First-principles data

We ran r2SCAN meta-GGA on K2NiF4-type Cs2CdCl4 (I4/mmm) and found that its self-trapping energy of the hole polaron is 0.87 eV, its STH level depth is 2.61 eV and its hole polaron migration barrier is 0.20 eV.
When ilmenite-type NaMgCl₃ is calculated with r2SCAN meta-GGA, the self-trapping energy of the hole polaron is 1.10 eV and the STH level depth is 3.17 eV.
We ran r²SCAN+rVV10 on As₂O₃ (Cmc2₁) and found that its self-trapping energy of the hole polaron is 0.24 eV and its STH level depth is 1.29 eV.
We ran r²SCAN+rVV10 on cubic KMgCl₃ and found that its self-trapping energy of the hole polaron is 0.99 eV and its STH level depth is 2.88 eV.
We ran r2SCAN meta-GGA on dolomite-type CaSn(BO₃)₂ and found that its self-trapping energy of the hole polaron is 0.75 eV and its STH level depth is 2.01 eV.
We ran r2SCAN meta-GGA on BaZr(BO₃)₂ (R3̄) and found that its self-trapping energy of the hole polaron is 0.75 eV and its STH level depth is 2.02 eV.
When AlOBr (Pmmn) is calculated with r²SCAN+rVV10, the self-trapping energy of the hole polaron is 0.47 eV and the STH level depth is 1.44 eV.
We ran r²SCAN+rVV10 on LiAu(IO₃)₄ (P1̄) and found that its self-trapping energy of the hole polaron is 0.67 eV and its STH level depth is 2.03 eV.